First-principles data

Calculations on AgCu8 (I4/mmm) (+1.6% (001) biaxial strain) with r2SCAN yield a calculated energy gap of 0.00 eV.
With r2SCAN, we obtain for osmium disilicide (OsSi2) (P4/mmm) a calculated energy gap of 0.00 eV. In the lab, OsSi2 (orthorhombic, Cmce) shows a band gap of 1.4 eV.
Calculations on Ag2Ni (I4/mmm) with HSEsol yield a calculated energy gap of 0.00 eV.
Calculations on Fe2P-type GePd2 with rSCAN yield a calculated energy gap of 0.00 eV.